ZrTiV2N4 (R-3m, rhombohedral)
functional: DFT (r2SCAN)
unit-cell parameter a: 3.018 Å
cell parameter along the c axis: 58.84 Å